Calculated properties

r²SCAN+rVV10 gives ZnInN (space group P4/nmm, No. 129) a length of lattice vector a of 2.984 Å, a c-axis lattice parameter of 10.29 Å, a mass density of 7.043 g/cm³ and an average nearest-neighbour interatomic distance of 2.179 Å.
HISS gives SrAg2Te2 (space group C2/c, No. 15) a computed E_g (direct) of 2.126 eV, a hole conductivity effective mass (directional harmonic mean) of 0.415 m_0, a G_VRH of 11.99 GPa, a Young's modulus E in the Hill approximation of 32.07 GPa, a total-energy difference E − E_P-3m1 of 80.96 meV/atom and a Poisson's ratio (Hill) of 0.337.
r²SCAN+D3(BJ) gives Ga2TeSe (space group P6_3mc, No. 186) (+0.8% biaxial strain in the (0001) plane) a strain perpendicular to the (0001) plane of -0.410 %.
r2SCAN meta-GGA predicts that D022 vanadium trialuminide (-1% biaxial strain in the (110) plane) has a near-Fermi-level density of states (DOS, window half-width ≈ 0.2 eV) of 0.210 states/eV per atom, an average v_F of 2.031 10⁵ m/s, an energy relative to the unstrained structure of 3.286 meV/atom and a direction-averaged in-plane stress σ_ip (positive for tension) of -3.663 GPa.
rVV10 gives oxygen (space group Cmme, No. 67) (remark: doubtful: it relaxed to a cell whose proportions differ from the given one's by over 8%) a hole conductivity effective mass (directional harmonic mean) of 1.536 m_0.
r²SCANh predicts that MgAl2O4 spinel (space group Fd-3m) (-0.5% biaxial strain in the (110) plane) has a computed E_gap of 7.13 eV.
DFT (PBEsol) gives LaPdGa2Si (space group I4mm, No. 107) a V/N of 18.9 Å³/atom.
HSE06 hybrid DFT gives PbCd2SeTe2 (space group P3m1) (at 1 GPa) a length of lattice vector a of 4.542 Å, a c-axis lattice parameter of 23.97 Å, a mass density of 5.943 g/cm³, an average nearest-neighbour interatomic distance of 2.804 Å, a shortest bond length from Te to its first coordination sphere of 2.786 Å and a longest Te–neighbour distance in the first coordination sphere of 3.234 Å.
DFT (PBEsol) gives Fe9Al2Ga (space group C2/m, No. 12) (C2/m order) a V/N of 11.4 Å³/atom.
rev-vdW-DF2 gives WPtS2Se2 (space group Pm, No. 6) a mass density of 8.454 g/cm³, an average nearest-neighbour interatomic distance of 2.442 Å, a length of lattice vector a of 5.720 Å, a unit cell dimension b of 3.413 Å, a c-axis lattice parameter of 6.046 Å and a β angle of the conventional unit cell of 90.08 °.
TASK gives LiNbO2 (space group P63/mmc) (-2.4% uniaxial strain along [11-20]) a computed E_gap of 1.83 eV.
r2SCAN meta-GGA gives Au3NbTe4 (space group P-42m) a length of lattice vector a of 6.140 Å, a c-axis lattice parameter of 6.122 Å, a mass density of 8.593 g/cm³ and an average nearest-neighbour interatomic distance of 2.720 Å.
BEEF-vdW gives HfTa2CrC3 (space group R3m) (on the lattice of HfTa2NbC3) a near-Fermi-level density of states (DOS, window half-width ≈ 0.2 eV) of 0.572 states/eV per atom, a spin polarisation in the vicinity of the Fermi level of -4.48 % and a maximum site-projected spin moment of 2.096 μ_B.
BEEF-vdW predicts that CsMnOSe (space group P4/nmm) (remark: not the ground state) has a total magnetic moment per atom of 1.00 μB/atom.
LDA+U gives Ta3SnO8 (space group P2, No. 3) a near-Fermi-level density of states (DOS, window half-width ≈ 0.4 eV) of 0.378 states/eV per atom.
r²SCAN+rVV10 predicts that Ge2Sn3ZnO6 (space group P4mm) (at 0.5 GPa) has a hole conductivity effective mass (directional harmonic mean) of 1.259 m_0.
AM05 predicts that BaNi3 (space group R-3m, No. 166) (-3% biaxial strain in the (0001) plane) has a near-Fermi-level density of states (DOS, window half-width ≈ 0.2 eV) of 0.918 states/eV per atom and an average v_F of 2.760 10⁵ m/s.
r2SCAN meta-GGA predicts that orthorhombic BaSi2 (space group Pnma) (-1.5% biaxial strain in the (010) plane) has a hole conductivity effective mass (directional harmonic mean) of 0.512 m_0, an energy relative to the unstrained structure of 2.952 meV/atom and a direction-averaged in-plane stress σ_ip (positive for tension) of -1.069 GPa.
r2SCAN meta-GGA predicts that InGaB2As4 (space group Cm, No. 8) (at 10 GPa) has a V/N of 17.3 Å³/atom.
Experiment gives AlSeCl (monoclinic, P21/m) a density of 2.43 g/cm³. HSE06+D3 predicts that AlSeCl (space group Pmmn, No. 59) has a mass density of 3.556 g/cm³, an average nearest-neighbour interatomic distance of 2.398 Å, a length of lattice vector a of 3.469 Å, a unit cell dimension b of 5.142 Å, a c-axis lattice parameter of 7.403 Å and a mean bond length between the Al site and its 6 nearest neighbours of 2.473 Å.
PET-OMat-S (machine-learned potential) predicts that Sr2NiO3F (space group P4/nmm) has a G_VRH of 45.63 GPa, a Young's modulus E in the Hill approximation of 117.3 GPa, an elastic modulus C11 of 162.7 GPa, an elastic modulus C12 of 54.81 GPa, an elastic modulus C13 of 60.37 GPa and an elastic modulus C33 of 144.6 GPa.
BEEF-vdW gives CrCu4 (space group P-1, No. 2) (remark: not the ground state; doubtful: it includes the strain energy of another functional's geometry) an enthalpy of formation of 0.20 eV/atom.
HSE12 predicts that CdClI (space group P2_1/m, No. 11) (+1.2% uniaxial strain along [001]) has a computed E_gap of 3.74 eV.
r2SCAN meta-GGA predicts that Zr8W (space group I4/mmm, No. 139) (+1% biaxial strain in the (001) plane) has a V/N of 22.4 Å³/atom.
PBEsol+SOC gives Ir3NiCu2 (space group P4mm, No. 99) a near-Fermi-level density of states (DOS, window half-width ≈ 0.2 eV) of 0.935 states/eV per atom.
DFT (PBEsol) gives BaPtGe (space group P213) an enthalpy of formation of -0.92 eV/atom.
HSE06 hybrid DFT gives RaAs2O6 (space group P-31m, No. 162) (+1.6% uniaxial strain along [1-100]) a V/N of 14.1 Å³/atom.
DFT (PBEsol) predicts that Y2BiO2 (space group I4/mmm, No. 139) (+2.4% uniaxial strain along [100]) (remark: doubtful) has an energy relative to the unstrained structure of 2.676 meV/atom.
MS0 gives Cs2NiBrCl5 (space group I4mm, No. 107) (+2.4% biaxial strain in the (001) plane) (remark: doubtful) an electron band mass of 1.35 m_0.
PET-OMAD-S (machine-learned potential) gives KBaMo6S6 (space group P-6, No. 174) (remark: without LO-TO splitting) a highest Γ-point phonon frequency of 340 cm⁻¹.
DFT (PBEsol) predicts that titanium orthosilicate (space group F-43m, No. 216) has a bulk modulus B_0 of 117 GPa.
HSE06 hybrid DFT gives MoRu12 (space group Im-3, No. 204) (+1.5% biaxial strain in the (001) plane) a near-Fermi-level density of states (DOS, window half-width ≈ 0.4 eV) of 0.857 states/eV per atom.